P4Se4 [C2/c, No. 15] was studied in r2SCAN+D4, where its total magnetic moment per atom equals 0.00 Bohr magnetons per atom.